r2SCAN predicts that TaN (P-6m2) (WC-type structure, in compression along [2-1-10], other stresses relaxed) has a strain energy (at 12% compressive strain) of 408.6 meV/atom, a strain energy (at 14% compressive strain) of 586.3 meV/atom, a strain energy (at 16% compressive strain) of 806.5 meV/atom, a strain energy (at 18% compressive strain) of 1074.8 meV/atom and a strain energy (at 20% compressive strain) of 1397.1 meV/atom.
ωB97M-V/SMD//B3LYP-D4 gives the fourth transition state in the aqueous cleavage of the Si-O bond of SiF3-OAs(OH)2 (a cluster model of arsenic-doped oxide) by F⁻ (3 further explicit waters, etchant at 1 mol/L, associative path; at this point: Si-O breaks) a Si-O Wiberg bond order (bond to the leaving group) of 0.11, an intrinsic atomic orbital charge on the central Si of 2.02 e and an intrinsic atomic orbital charge on the leaving O of -0.83 e.
rev-vdW-DF2 with HSE06 band edges predicts that tantalum in an interstitial position in rhombohedral MoS2 (chemical potentials referenced to the elemental phases) (remark: a lower state may be missing; not checked against measurements) has a formation energy with Fermi level in mid gap of 2.77 eV and a most stable charge with Fermi level in mid gap of 1 e.
HSE06 on r2SCAN+rVV10 geometries predicts that Y-doped polar orthorhombic Hf0.5Zr0.5O2 (Pca2₁) with Y on 6.25% of cation sites and charge-compensating vacancies on 1.56% of O sites (in-plane lattice fixed to the polar phase's (001) plane at +2% biaxial strain, most stable orientation of this phase, one Hf15Zr15Y2O63 special quasirandom structure) (remark: not checked against measurements) has a highest filled level relative to the polar Pca21 film's (aligned at the anions) of -0.02 eV and a lowest empty level relative to the polar Pca21 film's (aligned at the anions) of 0.05 eV.
PBEsol + Boltzmann transport with a constant relaxation time gives SrAg5 (No. 191) (r2SCAN-optimized geometry) (remark: the same calculation in r2SCAN missed its lab check on Hall coefficients for a constant mean free path) an ordinary weak-field Hall coefficient at 295 K (negative if electron-like) (field along a) of 0.080 ×10⁻¹⁰ m³/C, an ordinary weak-field Hall coefficient at 295 K (negative if electron-like) (field along c) of -2.27 ×10⁻¹⁰ m³/C and an ordinary weak-field Hall coefficient at 295 K (negative if electron-like) (averaged over directions) of -0.705 ×10⁻¹⁰ m³/C.
LDA gives TiO2:Al (rutile, 2 Al_Ti + 1 V_O in 16 f.u.) (lowest-energy configuration found, (101) film under +1% biaxial strain, space group P1, ideal rutile axes, single domain, 0 K, constant strain) (remark: the same calculation in r2SCAN+rVV10 missed its lab check; the rutile cell can't hold a distortion that may lower it; for one orientation of the dopants; the cell is polar, so this may be a frozen ferroelectric's response; undoped rutile TiO2 comes out much too soft) a permittivity between fields of ±1 MV/cm (normal to the film) of 192, a polarization induced by 1 MV/cm (normal to the film, in the stiffer sense) of 14.95 μC/cm² and an energy density stored at 1 MV/cm (normal to the film, in the stiffer sense) of 5.53 J/cm³.
a mean-field microkinetic model on rev-vdW-DF2 (worse than guessing on published processes) gives Rh growth on Rh(111) by thermal ALD with alternating Rh(cod)(acac) and O2 exposures (doses: 10 Pa for 2 s then 100 Pa for 10 s, with 5 s purges, acac: acetylacetonate, cod: 1,5-cyclooctadiene) (remark: this model missed its lab check; the model has no sink for the precursor's carbon, so any that stays limits growth; rests on which adsorbates are assumed to crowd each other; the precursor may go on decomposing, so the real window may end far lower; the film may be impure) a lowest temperature of the ALD window (scanned from 50 to 400 °C) of 175 °C.
LAK on r2SCAN geometries predicts that an O atom (bonded to 3 Ga; 3.18 Å from the defect) at an O vacancy holding two H (charge +2; as one H on metal and a hydroxyl; the missing O was bonded to 1 In and 2 Ga; nearest metals Ga at 1.6 Å, Ga at 2.0 Å, In at 2.6 Å, Ga at 3.2 Å and Ga at 3.3 Å) in a-In–Ga–Zn–O with cation ratio In:Ga:Zn = 1:4:1 (remark: such values missed their lab check; a learned potential made the glass) has a quadrupole coupling C_Q of ¹⁷O of 4.81 MHz.
B2GP-PLYP-D3(BJ)//ωB97X-D3(BJ) predicts that the gas-phase dissociative ionization e⁻ + RuCp(SiH3)(CO) → RuCp(CO)⁺ + SiH3 + 2 e⁻ (remark: not checked against measurements) has a thermochemical threshold energy at 0 K of 10.20 eV.
rev-vdW-DF2 predicts that the surface reaction SiCl2F2* → SiClF2* + Cl* on the Si-terminated PtSi(011) surface (axes b < a < c) has a Si-Cl distance in the transition state (breaking bond) of 2.15 Å, a magnitude of the transition state's imaginary frequency (rigid slab) of 42 cm-1, a net Bader charge on the adsorbate in the transition state of -0.28 e and a zero-point correction to the forward barrier of -0.03 eV.
HSE06-D3(BJ)//r2SCAN+rVV10 predicts that the ligand transfer F* + AlCl(CH3)2 → CH3* + AlFCl(CH3), which hands CH3 to a top Al atom (originally bonded to 2 O and 2 F) on fluorine-passivated α-Al2O3(0001) with 10.2 fluorine atoms per nm² (lateral cell area of 1.37 nm²) (remark: r2SCAN+rVV10 missed its lab check on barriers; a higher saddle may lie on the way; the starting site has a lower form) has an activation barrier (from the adsorbed state) of 0.73 eV, a transition-state energy (relative to the separated reactants) of -0.95 eV, a reverse barrier (from the adsorbed products) of 0.49 eV and an overall barrier (largest rise from any state to a later one, desorption included) of 1.37 eV.
LAK on r2SCAN geometries gives an O atom (bonded to 2 Ga and 1 Zn at 1.82 to 1.96 Å) in amorphous gallium zinc oxide with an atomic Ga:Zn ratio of 5:1 (pristine, quenched model 1) (remark: such values missed their lab check; a learned potential made the glass) a quadrupole coupling C_Q of ¹⁷O of 4.24 MHz.
HSE06 predicts that defect complex V_O + 2 H near the heterointerface of an amorphous HfO2 film on amorphous InGa3Zn2O8 (within non-crystalline HfO2, 1.0 Å from interface no. 1) (remark: one site in one model; the passivant doesn't stay bonded at the defect) has a net spin moment (charge state +4) of 0.00 μB.
r2SCAN+rVV10 predicts that tetragonal (P42/nmc) ZrO2 co-doped with 12.5 at.% Y and 6.25 at.% Mo (cation basis) (σ = 0, single SQS configuration, Zr26Y4Mo2O64) (remark: this method missed its lab check) has an energy relative to the polar Pca21 phase of -30.3 meV per formula unit.
HSE06 ΔSCF on r2SCAN geometries predicts that a complex of antisite gallium on the zinc sublattice and a magnesium-for-zinc substitution in InGaZnO4 (No. 10) (Ga and Zn ordered in rows, charge +1, atom: O with 3 Ga at 1.86 to 2.37 Å and 1 Mg at 1.99 Å, 1.9 Å from the defect) (remark: such values missed their lab check) has a core-level O 1s binding-energy shift (relative to the same site in the perfect crystal) of 0.68 eV and a core-level O 1s binding-energy shift (relative to the mean over O's sites in the perfect crystal) of 0.75 eV.
r2SCAN gives slip by [001] on (110) in IrAl (Pm-3m) (remark: not checked against measurements; the true top may lie between two points) a unstable stacking fault energy (also relaxed sideways) of 854 mJ/m² and a fraction of the slip at the energy's maximum (also relaxed sideways) of 0.27.